DFT results

reaction Ru(CH2CHCH2)2(cod)* → Ru(cyclo[CCH2CH2CHCHCH2CH2CH])(CH2CHCH2)2* + H* on Ru(0001) precovered with 1.9 CH2CHCH2 per nm², 1.59 nm² cell, cod: 1,5-cyclooctadiene by rev-vdW-DF2 (remark: this method missed its lab check on clean surfaces' barriers; the barrier may be too high, as the path starts above the reactants' lowest state) -> transition-state energy relative to the adsorbed reactant 1.31 eV, transition-state destabilization relative to the clean surface, both energies referenced to the gas (positive = less stable) 0.79 eV
surface reaction cyclo[C(O)CHCH2CHCHCHCHCH](ads) → cyclo[C(O)CCH2CHCHCHCHCH](ads) + H(ads) on Rh(100) by optB88-vdW//rev-vdW-DF2 (remark: the same calculation in rev-vdW-DF2 missed its lab check) -> transition-state energy relative to the adsorbed reactant 1.13 eV
loss of one N(CH3)2 ligand from adsorbed AlH(N(CH3)2)2, giving AlH(N(CH3)2)* and N(CH3)2*, on Al/Ru-terminated RuAl(110) by rev-vdW-DF2 (remark: this method missed its lab check) -> transition-state energy relative to the adsorbed reactant 0.60 eV, apparent activation energy relative to the gas-phase reactant -2.88 eV
surface step Ir(cyclo[CH2CH2CHCHCH2CHCHCH])(C5H4Me)* → Ir(C5H4Me)* + cyclo[CH2CH2CHCHCH2CHCHCH]* on Ir(100) by RPBE//rev-vdW-DF2 (remark: an adsorbate's ring lies on the surface, and has nearly left its metal; close to its periodic image, so may depend on the cell's size; DFT didn't follow the whole path) -> transition-state energy relative to the adsorbed reactant 1.12 eV
dissociation of adsorbed Al(C2H5)3 into adsorbed Al(C2H5)2 and C2H5 on Al-terminated Al3Ta(110) with 5.0 preadsorbed I atoms per nm², cell cross-section 1.4 nm^2 by r2SCAN+rVV10//rev-vdW-DF2 (remark: the same calculation in rev-vdW-DF2 missed its lab check on clean surfaces' barriers; an adsorbed state may be short-lived; the saddle has no imaginary mode on a rigid slab) -> transition-state energy relative to the adsorbed reactant 0.10 eV
CH3* → CH2* + H* on Si/Ti-terminated Ti5Si3(0001) by optB88-vdW//rev-vdW-DF2 (remark: the same calculation in rev-vdW-DF2 missed its lab check; the program warned about an electronic state) -> transition-state energy relative to the adsorbed reactant 1.14 eV
Cl ligand detachment on Al-terminated NiAl(100) (Al(N(CH3)2)Cl → Al(N(CH3)2) + Cl, all species adsorbed) by rev-vdW-DF2 (remark: this method missed its lab check) -> transition-state energy relative to the adsorbed reactant 0.50 eV
surface reaction cyclo[CCHCHCHCHCH](ads) → cyclo[CCCHCHCHCH](ads) + H(ads) on Pt(111) by r2SCAN+rVV10//rev-vdW-DF2 (remark: the same calculation in rev-vdW-DF2 missed its lab check) -> transition-state energy relative to the adsorbed reactant 1.04 eV
HCOOH* → HCO* + OH* on C6H6/Mo(321) (C6H6 precoverage = 1.2 nm⁻²), cell cross-section 1.67 nm^2 by RPBE//rev-vdW-DF2 -> transition-state energy relative to the adsorbed reactant 0.49 eV, activation barrier for the back reaction starting from separately adsorbed products 1.96 eV
the reaction SiH2Cl2* → SiHCl2* + H* on Si-terminated TaSi2(10-12) precovered with 6.5 I per nm², 1.53 nm² cell by rev-vdW-DF2 (remark: this method missed its lab check on clean surfaces' barriers; the surface itself rearranges; an adsorbed state may be short-lived; it may split as it lands; the barrier may be too high, as the path starts above the reactants' lowest state; the layer rearranges into a higher form than its reference, and a lower one may exist; the search may have missed a lower arrangement of the layer) -> transition-state energy relative to the adsorbed reactant 2.68 eV
reaction Al(dmap)I2* → AlI2* + dmap* on Al-terminated Ni2Al3(10-11), dmap: 1-dimethylamino-2-propoxide by rev-vdW-DF2 (remark: this method missed its lab check; the barrier may be far too high, as the path may not begin at the reactant's lowest pose; DFT didn't follow the whole path; further bonds break past the saddle) -> transition-state energy relative to the adsorbed reactant 0.75 eV, apparent activation energy relative to the gas-phase reactant -1.34 eV
the reaction SiCl2* → SiCl* + Cl* on Co/Si-terminated CoSi2(110) by r2SCAN+rVV10//rev-vdW-DF2 (remark: the same calculation in rev-vdW-DF2 missed its lab check) -> transition-state energy relative to the adsorbed reactant 0.31 eV, apparent activation energy relative to the gas-phase reactant -2.30 eV